PBEsol run on intermetallic Mg2AgAu4 (I4/mmm) (remark: without LO-TO splitting) finished: ω_max(Γ) = 261 cm-1
r2SCAN run on PtCoO2 (platinum cobalt oxide) (R-3m), +2.4% biaxial strain in the (0001) plane (remark: without LO-TO splitting) finished: ω_max(Γ) = 725 cm-1; vs experiment: unstrained PtCoO2 (delafossite, R-3m): highest zone-centre phonon 728 cm⁻¹ (A1g, highest of Raman-active modes only, Raman scattering)